First-principles data

[r2SCAN molecular dynamics] initially bare Cu(110), then modified (added Cl: 1.4 per nm²), recoil ejection of CuCl from the surface, kick along the outward normal to the group CuCl as a whole with ligands that it shared with its neighbours, which has 7 Cu-Cu and 1 Cl-Cu bonds to the surface and whose Cu lies 1.83 Å below the highest atom, 0.72 nm² cell at 0 K, one trajectory after a recoil of 4.452 eV: normal kinetic energy of CuCl at 273.79 fs = 0.07 eV